Computed values

formula & symmetry & functional & result & expt. \\
\hline
Na₅CaSnSb & R3m, rhombohedral & r2SCAN+rVV10 & magnetization M 0.00 μB/atom & - \\
TcSi & P-6m2 & PBEsol & bulk resistivity at room temperature 15.2 μΩ-cm & - \\
SnGe₂S₃ & P3m1, trigonal & r2SCAN & ΔEf -0.25 eV per atom & - \\
CsB(OH)₄·2H₂O & C2, monoclinic & r2SCAN & mass per unit volume 2.67 g/cm^3; formation energy with respect to competing phases -13 meV atom⁻¹; cohesive energy (E_coh) 4.09 eV per atom & CsB(OH)4(H2O)2 (α, I-4): density = 2.51 g/cm³ \\
Rb₂Pd₃PtO₆ & R3̄m, rhombohedral & r2SCAN & magnetization M 0.00 μB/atom & - \\
CsTlO2 & C2/m & r2SCAN & average volume per atom 25.1 A^3/atom & - \\
CaZn₃ & P6₃/mmc, hexagonal & PBE & average volume per atom 20.3 A^3/atom & - \\
Rb₂CaTiO₄ & I4̄, tetragonal & r2SCAN & ΔEf -2.72 eV per atom & - \\